Computed values

Calculations on a complex of a substitutional C impurity at the O site and a substitutional Ga impurity at the Si site in alpha-quartz SiO₂ with DFT-r2SCAN (remark: C_O–Ga_Si(+1) has rearranged away from the named sites; C_O–Ga_Si can rearrange into a lower defect) yield a metastable transition level above valence band (+2/+1) of 0.33 eV. With DFT-r2SCAN, we obtain for As on N's site next to interstitial Ga in wurtzite GaN [P63mc] a metastable transition level above valence band (+3/+2) of 1.55 eV and a metastable transition level above valence band (+2/+1) of 1.24 eV.